Simulation summary

Task: estimate the OFR2 result for a Mo_W center in TiW₂NbSe₈ (No. 187) (1/8 substitution) (remark: doubtful: the cells may differ in a second way, such as a distortion that only some of them made, so their differences needn't come from the stated change).
Answer: near-Fermi-level density of states (DOS, window half-width ≈ 0.4 eV) 0.339 states/eV per atom

Q: What does LDA (VWN) give for AuAg2Sn (P4/mmm)?
A: The near-Fermi-level density of states (DOS, window half-width ≈ 0.4 eV) is 0.318 states/eV per atom.

Task: estimate the DFT-PBEsol result for Ir substituting for Pd in Pd2In3 (P-3m1) (1 in 12).
Answer: near-Fermi-level density of states (DOS, window half-width ≈ 0.4 eV) 0.321 states/eV per atom

Task: estimate the HISS result for a Zn_Pd center in TiPdAu₆ (No. 12) (1/4 substitution).
Answer: near-Fermi-level density of states (DOS, window half-width ≈ 0.4 eV) 0.363 states/eV per atom

Q: What does DFT-HSE06 give for a neutral Al_Yb center in YbAl₂Ge₂ (No. 164) (30 atoms per supercell)?
A: The near-Fermi-level density of states (DOS, window half-width ≈ 0.4 eV) is 0.154 states/eV per atom.

Q: What does r²SCAN+rVV10 give for Hf₅Sn₃ (No. 193)?
A: The near-Fermi-level density of states (DOS, window half-width ≈ 0.4 eV) is 0.542 states/eV per atom.

Task: estimate the DFT-HSE06 result for a neutral V_Ti center in Ba₂Ti₂O₅ (No. 123) (36 atoms per supercell).
Answer: near-Fermi-level density of states (DOS, window half-width ≈ 0.4 eV) 0.258 states/eV per atom

Q: What does DFT-PBEsol give for a Pt_Pd center (site 1 of 4) in LaHf₂Pd₉ (No. 123) (1/18 substitution)?
A: The near-Fermi-level density of states (DOS, window half-width ≈ 0.4 eV) is 0.133 states/eV per atom.

Q: What does mTASK give for Ca₃La₅Se₈ (No. 166)?
A: The near-Fermi-level density of states (DOS, window half-width ≈ 0.4 eV) is 0.395 states/eV per atom.

Q: What does rev-vdW-DF2 give for a B_C center (site 3 of 5) in Nb₂Si₃C₅ (No. 156) (1/20 substitution)?
A: The near-Fermi-level density of states (DOS, window half-width ≈ 0.4 eV) is 0.331 states/eV per atom.

Q: What does DFT-HSE06 give for an In_As center in Cu₃AsS₄ (No. 215) (1/4 substitution)?
A: The near-Fermi-level density of states (DOS, window half-width ≈ 0.4 eV) is 0.328 states/eV per atom.

Q: What does WC give for Cu₅NiSe₈ (No. 216)?
A: The near-Fermi-level density of states (DOS, window half-width ≈ 0.4 eV) is 0.788 states/eV per atom.

Q: What does DFT-r2SCAN give for a Pt_Au center (site 4 of 7) in Au₁₃Cu₃ (No. 38) (1/26 substitution)?
A: The near-Fermi-level density of states (DOS, window half-width ≈ 0.4 eV) is 0.270 states/eV per atom.

Task: estimate the DFT-HSE06 result for Cu₂Au₇ (No. 162).
Answer: near-Fermi-level density of states (DOS, window half-width ≈ 0.4 eV) 0.222 states/eV per atom

Q: What does DFT-HSE06 give for a neutral Znᵢ center in Ba₃Pt₄Zn₇ (No. 2) (28 atoms per supercell)?
A: The near-Fermi-level density of states (DOS, window half-width ≈ 0.4 eV) is 0.355 states/eV per atom.

Task: estimate the DFT-r2SCAN result for Ta₃MoW₂Al₂ (No. 107).
Answer: near-Fermi-level density of states (DOS, window half-width ≈ 0.4 eV) 0.655 states/eV per atom, Hill-averaged shear modulus G_H 82.80 GPa, Young's modulus E in the Hill approximation 219.8 GPa, Ta₂WAl–Mo₂WAl mixing energy (P4/mmm endmembers as reference) 18.39 meV atom⁻¹, Poisson's ratio (Voigt–Reuss–Hill average) 0.327 and longitudinal acoustic velocity (polycrystalline average) 4.910 km s⁻¹

Q: What does DFT-HSE06 give for NpPd5Al2 (Fmmm)?
A: The near-Fermi-level density of states (DOS, window half-width ≈ 0.4 eV) is 0.221 states/eV per atom and the largest on-site spin moment is 3.682 μ_B.

Q: What does DFT-PBEsol give for rhombohedral polonium?
A: The near-Fermi-level density of states (DOS, window half-width ≈ 0.4 eV) is 0.609 states/eV per atom.

Q: What does DFT-r2SCAN give for a neutral V_Y center (14-fold site) in Y₉In₃O₂ (No. 164) (28 atoms per supercell)?
A: The near-Fermi-level density of states (DOS, window half-width ≈ 0.4 eV) is 0.775 states/eV per atom.

Task: estimate the r²SCAN+rVV10 result for an Al_Co center (site 2 of 3) in Ti₂Co₃Sn₂ (No. 160) (1/12 substitution).
Answer: near-Fermi-level density of states (DOS, window half-width ≈ 0.4 eV) 0.267 states/eV per atom, spin polarization near E_F 44.07 %, total spin magnetic moment of the cell 8 μ_B and largest on-site spin moment 1.476 μ_B

Task: estimate the DFT-HSE06 result for a neutral V_Cu center in Rh₂Cu (No. 164) (27 atoms per supercell).
Answer: near-Fermi-level density of states (DOS, window half-width ≈ 0.4 eV) 0.839 states/eV per atom

Task: estimate the vdW-DF3-opt2 result for a Sb_Bi center in Pd₉CuBi₂ (No. 123) (1/4 substitution).
Answer: near-Fermi-level density of states (DOS, window half-width ≈ 0.4 eV) 0.685 states/eV per atom

Q: What does HSE06+D3(BJ) give for a Nb_Mo center (site 3 of 3) in WMo₃S₂Te₆ (No. 6) (1/6 substitution)?
A: The near-Fermi-level density of states (DOS, window half-width ≈ 0.4 eV) is 0.183 states/eV per atom.

Task: estimate the DFT-HSE06 result for Hf2Zn (I4/mmm).
Answer: near-Fermi-level density of states (DOS, window half-width ≈ 0.4 eV) 0.501 states/eV per atom

Task: estimate the DFT-PBEsol result for CsCl-type iron monosilicide.
Answer: near-Fermi-level density of states (DOS, window half-width ≈ 0.4 eV) 0.498 states/eV per atom

Task: estimate the DFT-r2SCAN result for RuRhAl₁₂ (No. 38).
Answer: near-Fermi-level density of states (DOS, window half-width ≈ 0.4 eV) 0.291 states/eV per atom

Task: estimate the DFT-r2SCAN result for V₇Pd (No. 139).
Answer: near-Fermi-level density of states (DOS, window half-width ≈ 0.4 eV) 1.000 states/eV per atom

Task: estimate the DFT-PBEsol result for a neutral V_La center in La₂MnAuN (No. 123) (30 atoms per supercell) (remark: doubtful).
Answer: near-Fermi-level density of states (DOS, window half-width ≈ 0.4 eV) 0.754 states/eV per atom, spin polarization near E_F -6.24 %, total spin magnetic moment of the cell 5.179 μ_B and largest on-site spin moment 2.119 μ_B

Task: estimate the HSE12s result for a Si_As center (4-fold site) in LaCoNiAs₂ (No. 67) (1/12 substitution).
Answer: near-Fermi-level density of states (DOS, window half-width ≈ 0.4 eV) 0.363 states/eV per atom

Task: estimate the DFT-HSE06 result for PtNi₆Cu (No. 123).
Answer: near-Fermi-level density of states (DOS, window half-width ≈ 0.4 eV) 0.384 states/eV per atom, spin polarization near E_F -44.94 % and largest on-site spin moment 1.043 μ_B

Q: What does SCAN give for a neutral Ti-on-Ni antisite (site 1 of 4) in Ti3MoNi4Si4 (Pm) (24-atom cell)?
A: The near-Fermi-level density of states (DOS, window half-width ≈ 0.4 eV) is 0.614 states/eV per atom.

Task: estimate the DFT-r2SCAN result for a neutral N vacancy (next to 3 Mo and 3 W) in TaW4MoN6 (P-6m2) (48-atom cell).
Answer: near-Fermi-level density of states (DOS, window half-width ≈ 0.4 eV) 0.427 states/eV per atom